Calculated properties

Crystal & Symmetry & Functional & Result \\
\hline
Cs$_4$As$_2$S$_5$ & Cm & HSE & calculated least direct gap 3.12 eV; calculated band gap with spin-orbit coupling 2.99 eV \\
Ca6TeSe5 & C2/m & r2SCAN+rVV10 & formation energy -2.3 eV per atom \\
C2H6NaO3PSe & P21/c & r2SCAN+rVV10 & bulk over shear modulus 1.45; longitudinal sound speed 2.89 km/s; transverse sound speed 1.73 km/s; mean sound speed 1.92 km/s; Debye temperature 255 K; minimum lattice thermal conductivity 0.71 W/(m K) \\
CaSb$_3$O(PO$_4$)$_3$ & P2$_1$/m & r2SCAN shifted to the HSE06 gap & refractive index at long wavelengths 1.88; electronic permittivity 3.52; refractive index at 589 nm 1.93; birefringence at long wavelengths 0.105; birefringence at 589 nm 0.131; Abbe number 19 \\
PtGe2 & P-1 & r²SCAN & plasma frequency 4.41 eV; rms Fermi velocity 7.05 ×10⁵ m/s; resistivity times mean free path 19.4 ×10⁻¹⁶ Ω m²; lowest plasma frequency 3.15 eV; highest plasma frequency 5.59 eV; resistivity times mean free path along best axis 12.8 ×10⁻¹⁶ Ω m² \\
Ba3CoMn2O9 & C2/m & r2SCAN+U & electron density of states mass 7.6 m_e; effective density of conduction states at 300 K 5.3e+20 per cm³; distance to the next conduction band of its spin 0.60 eV; hole mass 3.0 m_e; hole density of states mass 4.2 m_e; effective density of valence states at 300 K 2.2e+20 per cm³ \\
SrIr$_4$In$_6$ & I$\bar{4}$2m & r²SCAN & interband ε2 (3 eV) 10; interband ε2 (5 eV) 8.7 \\
Y5Pt & C2/m & r²SCAN & nearest neighbours (Y–Pt) 2.90 Å; nearest neighbours (Y–Y) 3.39 Å \\